amorphous Al2O3 with 7.2 OH per 100 Å² of surface, reaction CH3S* + H2 → MeSH + H* at a full inhibitor layer of methanethiol (bound by MeSH + OH* → CH3S* + H2O; 4.5 per nm²), 1.11 nm² of surface per supercell by rev-vdW-DF2//r2SCAN+rVV10 (remark: r2SCAN+rVV10 missed its lab check on layers' densities and losses; one patch of a glass that a learned potential made; the slab has a lower form) → activation barrier relative to the adsorbed state 1.55 eV, apparent activation energy relative to the separated reactants 1.45 eV, reaction energy before product desorption, relative to the separated reactants 0.56 eV, overall reaction energy, separated reactants to separated products 1.18 eV, desorption energy of the gaseous by-product 0.62 eV
zinc-blende BP in F-43m, Ti on B's site, charge +1, Ti relaxed off the site, no free-carrier scattering, 1e20 defects/cm³ by HSE06 (partly with r2SCAN force constants) + T-matrix and Boltzmann transport (remark: the same calculation in r2SCAN missed its lab check on dopants that give free carriers; from a small supercell, whose images affect the defect strongly) → lattice contribution to thermal conductivity at 300 K including boundary scattering with L_b = 20 nm 24.6 W m-1 K-1, lattice contribution to thermal conductivity at 300 K including boundary scattering with L_b = 100 nm 49.3 W m-1 K-1, lattice contribution to thermal conductivity at 300 K including boundary scattering with L_b = 1000 nm 81.8 W m-1 K-1
gas-phase oxidative addition MoCp(CO)(NO) + CH3OH → MoH(CH3O)Cp(CO)(NO) by PW6B95-D3(BJ)//ωB97X-D3(BJ) (ωB97X-V for some structures) (remark: the same calculation in ωB97M-V missed its lab check on activation energies) → activation enthalpy at 298 K relative to the separated reactants on the singlet surface -3.4 kJ/mol
cubic GaSb (gallium antimonide) in F-43m, 1/2[1-10](111) slip, shuffle set, n = 2×10²⁰ cm⁻³ by LDA on r2SCAN geometries (remark: not checked against measurements) → unstable stacking energy, atoms relaxed laterally as well as along the fault normal 788 mJ/m²
substrate-free ZrO2 film with a thickness of 8 cation layers, cut parallel to the (001) plane of the polar Pca21 crystal, polar axis ∥ c, H2O adsorbed on both sides (2 per side per 27 Å² cell), the positive side losing 1 H⁺ per cell to the negative side by r2SCAN+rVV10 (remark: not checked against measurements) → mean metal–ligand bond distance ⟨d⟩ in metal layer 7 numbered from the positive polar face 2.148 Å, mean metal–ligand bond distance ⟨d⟩ in metal layer 8 numbered from the positive polar face 2.146 Å
W on Ta(100) in pseudomorphic registry by DFT-PBEsol (remark: the same calculation in r2SCAN+rVV10 missed its lab check on wetting) → formation energy per atom of monolayer 1 relative to the unstrained bulk metal (negative = wetting) 0.67 eV, film growth energy per atom for monolayer 2, referenced to the relaxed bulk metal 0.10 eV, film growth energy per atom for monolayer 3, referenced to the relaxed bulk metal 0.24 eV, areal energy cost of depositing the first monolayer from the bulk metal (negative if favorable) 0.99 J/m², energy released per atom on forming the first monolayer from free gas-phase atoms (positive if exothermic) 8.48 eV, energy per atom to bury the first monolayer beneath the top substrate layer -0.75 eV
amorphous HfO2 with 6.7 OH per 100 Å² of surface, reaction [C5H13O2Si]* + Ru(EtCp)2 → EtCp* + [C5H13O2Si]Ru(EtCp)* (Ru(EtCp)2 = bis(ethylcyclopentadienyl)ruthenium) at a full inhibitor layer of trimethoxy(propyl)silane (bound by Si(nPr)(OMe)3 + H* → SiC5H13O2* + CH4O; 2.5 per nm²), at a gas pressure of 10 Pa, in a 1.19 nm² simulation cell by transition-state theory on r2SCAN+rVV10 (remark: not checked against measurements; from a constrained structure, not a true saddle; one patch of a glass that a learned potential made; the final products' energy is unknown; with estimated vibrations) → log10 of net reaction events per site per second at 150 °C, disregarding competing reactions -51.4, log10 of net reaction events per site per second at 250 °C, disregarding competing reactions -41.9, log10 of net reaction events per site per second at 350 °C, disregarding competing reactions -35.5
wurtzite aluminum nitride in P63mc, Si_{i}, q = +4 by DFT-r2SCAN (remark: rough, as an atom is too loosely held to be harmonic) → radial force constant of the shortest Si–N pair 22.9 eV/Å², k_stretch(Si–N) for the 2nd–3rd closest N atoms to Si 10.7 eV/Å², bond-stretching force constant k between Si and its 4th closest N atom 4.6 eV/Å², radial force constant of the shortest Si–Al pair 11.5 eV/Å²
pair of neutral Na and Kr atoms in vacuum, lowest electronic state found, head-on collision, vs. center-of-mass energy by scalar-relativistic PBE0 (remark: not checked against measurements) → minimum internuclear distance at a collision energy of 1 eV 2.263 Å, minimum internuclear distance at a collision energy of 3 eV 1.941 Å, minimum internuclear distance at a collision energy of 10 eV 1.600 Å, minimum internuclear distance at a collision energy of 30 eV 1.277 Å, minimum internuclear distance at a collision energy of 100 eV 0.929 Å, minimum internuclear distance at a collision energy of 300 eV 0.693 Å
Mo ad-cluster of 6 atoms on Mo(110), adsorbed without reacting with the surface by r2SCAN+rVV10 (remark: this method missed its lab check) → energy of the heaped or upright form less the flat-lying form 2.00 eV
Ge in Fd-3m, Zn on Ge's site at the 90° Shockley partial, Burgers vector 1/6⟨112⟩, line along ⟨110⟩, glide plane (111), core structure: glide set, with the double-period reconstruction, one defect per 16.1 Å of line by HSE06 on r2SCAN geometries (remark: not checked against measurements; an electronic state is unsure) → equilibrium charge state q at the dislocation core for E_F = E_VBM + E_g/2 -2 e, equilibrium charge state q in the bulk for E_F = E_VBM + E_g/2 -2 e, ε(0/-2) − E_VBM,bulk at the core 0.15 eV
gas-phase ion-pair formation e⁻ + WCl5(NHMe2) → WCl4(NHMe2)⁺ + Cl⁻ + e⁻ by B2GP-PLYP-D3(BJ)//ωB97X-D3(BJ) (remark: not checked against measurements) → thermochemical threshold at 0 K 6.62 eV
Al3Os2 in I4/mmm, chlorine substitutional on aluminum, 4e sublattice of Al by PBEsol + defect scattering theory (remark: not checked against measurements; spin-orbit coupling would change it) → orientationally averaged specific residual resistivity (dilute limit) 30.1 μΩ cm per at.%
perovskite SrTiO3 with 1 Zn for Ti and 2 La for Sr in 8 formula units, lowest arrangement found, stress-free, space group P1, pseudocubic axes a ≤ b ≤ c by DFT-PBEsol (remark: not checked against measurements; omits the quantum motion that keeps real SrTiO3 non-polar; includes local shifts around the defects) → average Ti polar off-centering along a 0.048 Å, b component of the average Ti polar displacement 0.043 Å, mean Ti polar displacement along the c axis 0.057 Å
V_O defect in amorphous In-Zn oxide, In/Zn = 1/3, site-averaged, E_F at the CBM, relative to ½O2 by DFT-HSE06 (remark: a learned potential made the glass; not checked against measurements) → energy required to form the defect in charge state +2 2.83 eV
one Co atom on free-standing monolayer GaS with one S vacancy in the upper face by RPBE on r2SCAN+rVV10 geometries (remark: not checked against measurements; leaving the opening costs more) → E_b for penetration through the sheet, from the most stable site 3.00 eV